{"compound": "4H-silicon carbide", "system": "complex formed by a C interstitial and a Sc atom occupying a Si lattice site (Cᵢ–Sc_Si), 4H polytype, charge 0, spin 1/2, on the quasi-cubic site of Si, about Cs symmetry, nucleus: Sc with 6 C at 2.09 to 2.61 Å, part of the defect, 2.34 Å from the atom with the most spin", "method": "r2SCAN on HSE06 geometries", "Voronoi atomic spin population ρ [electrons]": 0.143}
{"compound": "HfZrO4", "space_group": "Pc", "system": "F on O's site next to Ti on Hf's site, polar orthorhombic phase, Hf and Zr in alternate (001) planes, charge +2, spin 1/2, on the O site with 1 Hf and 2 Zr at a mean 2.11 Å, about C1 symmetry, nucleus: Ti with 6 O at 1.88 to 2.11 Å and 1 F at 2.44 Å, part of the defect, 2.1 Å from the atom with the most spin", "method": "PBEsol on HSE06 geometries", "Voronoi atomic spin population ρ [electrons]": -0.025}
{"compound": "gallium phosphide (GaP)", "system": "complex formed by a Zn atom occupying a Ga lattice site and an O atom occupying a P lattice site (Zn_Ga–O_P), charge -1, spin 1/2, about Cs symmetry, nucleus: P with 4 Ga at 2.36 to 2.37 Å, 6.0 Å from the atom with the most spin, mean of 2 alike", "method": "DD-PBE0 on HSE06 geometries", "remark": "this charge is never the stable one", "Voronoi atomic spin population ρ [electrons]": 0.018}
{"compound": "silicon (Si)", "system": "complex formed by a substitutional Se dopant and a substitutional B dopant (Se_Si–B_Si), charge 0, spin 1/2, about Cs symmetry, nucleus: Si with 3 Si at 2.34 to 2.35 Å and 1 Se at 2.53 Å, with the most spin, mean of 2 alike", "method": "DFT-HSE06", "remark": "probably depends on the cell's size", "Voronoi atomic spin population ρ [electrons]": 0.111, "s-orbital spin population in the atom's PAW sphere [electrons]": 0.003, "PAW-sphere p spin population of the atom [electrons]": 0.036, "d-projected spin magnetization within the atom's PAW sphere [electrons]": 0.001}
{"compound": "aluminum nitride (AlN)", "system": "complex formed by a Zr atom occupying an Al lattice site and a Ca atom occupying an Al lattice site (Zr_Al–Ca_Al), charge -1, spin 1/2, about Cs symmetry, nucleus: Zr with 5 N at 2.07 to 2.73 Å, part of the defect and with the most spin", "method": "DD-PBE0 on HSE06 geometries", "Voronoi atomic spin population ρ [electrons]": 0.535}
{"compound": "o-hafnium oxide", "space_group": "Pca2₁, #29", "system": "Ti atom occupying a Hf lattice site (Ti_Hf), charge -2, spin 1, about C1 symmetry, nucleus: Hf with 7 O at 2.06 to 2.23 Å, 3.38 Å from the atom with the most spin", "method": "DD-PBE0 on HSE06 geometries", "remark": "the electron may be partly the host's own", "Voronoi atomic spin population ρ [electrons]": 0.010}
{"compound": "hexagonal lanthanum oxide", "system": "complex formed by a N atom occupying an O lattice site and a N atom occupying an O lattice site (N_O–N_O), charge -1, spin 1/2, on the O site with 6 La at a mean 2.73 Å and the O site with 4 La at a mean 2.39 Å, about Cs symmetry, nucleus: La with 6 O at 2.37 to 2.86 Å and 1 N at 2.39 Å, 5.08 Å from the atom with the most spin", "method": "DFT-HSE06", "remark": "this charge is never the stable one", "Voronoi atomic spin population ρ [electrons]": 0.003, "PAW-sphere p spin population of the atom [electrons]": 0.001, "d-projected spin magnetization within the atom's PAW sphere [electrons]": 0.001, "f component of the site's PAW-sphere spin magnetisation [electrons]": 0.001}
{"compound": "cubic yttrium oxide", "space_group": "Ia3̄, #206", "system": "complex formed by a H interstitial defect and an Y vacancy (Hᵢ–V_Y), charge -1, spin 1/2, on the Y site with 6 O at a mean 2.28 Å, about C1 symmetry, nucleus: Y with 6 O at 2.12 to 2.39 Å, 2.39 Å from the atom with the most spin", "method": "r2SCAN on HSE06 geometries", "remark": "this charge is never the stable one", "Voronoi atomic spin population ρ [electrons]": -0.008}
{"compound": "sinoite (disilicon dinitride oxide)", "system": "Co atom occupying a Si lattice site (Co_Si), charge 0, spin 5/2, about C1 symmetry, nucleus: Si with 1 O at 1.60 Å and 3 N at 1.72 to 1.73 Å, 3.21 Å from the atom with the most spin", "method": "DFT-HSE06", "Voronoi atomic spin population ρ [electrons]": 0.013, "s-orbital spin population in the atom's PAW sphere [electrons]": 0.002, "PAW-sphere p spin population of the atom [electrons]": 0.006, "d-projected spin magnetization within the atom's PAW sphere [electrons]": 0.007}
{"compound": "zircon-type hafnium silicate", "system": "Ti atom occupying a Hf lattice site (Ti_Hf), charge +1, spin 1/2, about C1 symmetry, nucleus: Hf with 8 O at 2.06 to 2.32 Å, 2.13 Å from the atom with the most spin", "method": "PBEsol on HSE06 geometries", "Voronoi atomic spin population ρ [electrons]": -0.008}
{"compound": "rutile tin dioxide", "space_group": "P4₂/mnm, #136", "system": "complex formed by a N atom occupying an O lattice site and a N atom occupying an O lattice site (N_O–N_O), charge +2, spin 1, about C1 symmetry, nucleus: Sn with 5 O at 2.01 to 2.06 Å and 1 N at 2.34 Å, 2.34 Å from the atom with the most spin", "method": "DFT-HSE06", "Voronoi atomic spin population ρ [electrons]": 0.033, "s-orbital spin population in the atom's PAW sphere [electrons]": 0.011, "PAW-sphere p spin population of the atom [electrons]": 0.016, "d-projected spin magnetization within the atom's PAW sphere [electrons]": 0.014, "f component of the site's PAW-sphere spin magnetisation [electrons]": 0.003}
{"compound": "monoclinic zirconia", "system": "Ni atom occupying a Zr lattice site (Ni_Zr), charge +1, spin 1/2, about C1 symmetry, nucleus: Zr with 7 O at 2.04 to 2.42 Å, 2.42 Å from the atom with the most spin", "method": "DFT-HSE06", "remark": "a lower, rearranged state exists", "Voronoi atomic spin population ρ [electrons]": -0.009, "s-orbital spin population in the atom's PAW sphere [electrons]": -0.001, "PAW-sphere p spin population of the atom [electrons]": -0.001, "d-projected spin magnetization within the atom's PAW sphere [electrons]": -0.006}
{"compound": "alpha-quartz silica", "space_group": "P3₂21, #154", "system": "Cd atom occupying a Si lattice site (Cd_Si), charge +1, spin 3/2, about C1 symmetry, nucleus: Si with 4 O at 1.59 to 1.67 Å, 4.01 Å from the atom with the most spin", "method": "PBEsol on HSE06 geometries", "remark": "a lower, rearranged state exists", "Voronoi atomic spin population ρ [electrons]": -0.004}
{"compound": "gallium nitride (GaN)", "system": "Mo interstitial defect (Moᵢ), charge +1, spin 1/2, about C3v symmetry, nucleus: Mo with 6 N at 2.25 to 2.36 Å and 6 Ga at 2.30 to 2.69 Å, part of the defect and with the most spin", "method": "DD-PBE0 on HSE06 geometries", "Voronoi atomic spin population ρ [electrons]": 0.766}
{"compound": "beta-gallium oxide", "space_group": "C2/m, #12", "system": "Rh atom occupying a Ga lattice site (Rh_Ga), charge +1, spin 1/2, on the Ga site with 6 O at a mean 2.00 Å, about Cs symmetry, nucleus: Rh with 6 O at 1.93 to 2.03 Å, part of the defect and with the most spin", "method": "PBEsol on HSE06 geometries", "Voronoi atomic spin population ρ [electrons]": 0.561}
{"compound": "germanium (Ge)", "system": "Co interstitial defect (Coᵢ), at the measured lattice, charge +1, spin 1, about Td symmetry, nucleus: Ge with 4 Ge at 2.45 to 2.49 Å and 1 Co at 2.85 Å, 2.85 Å from the atom with the most spin, mean of 6 alike", "method": "DFT-HSE06", "Voronoi atomic spin population ρ [electrons]": -0.010, "s-orbital spin population in the atom's PAW sphere [electrons]": 0.002, "PAW-sphere p spin population of the atom [electrons]": -0.008, "d-projected spin magnetization within the atom's PAW sphere [electrons]": 0.002}